Simulation summary

| Crystal | Space group | Theory | Plasma frequency [eV] | rms band velocity at the Fermi level [×10⁵ m/s] | ρλ [×10⁻¹⁶ Ω m²] | Smallest principal plasma frequency [eV] | Highest plasma frequency ω_p in any direction [eV] | ρλ product along the best axis [×10⁻¹⁶ Ω m²] |
|---|---|---|---|---|---|---|---|---|
| Ca8AgZn2 | C2/m | r2SCAN | 1.95 | 2.40 | 33.6 | 1.66 | 2.13 | 28.6 |